1. orthorhombic Ga5AlP6 in C222, biaxial ε∥ = +1.2%, (001) plane: r2SCAN low-frequency dielectric constant 11.2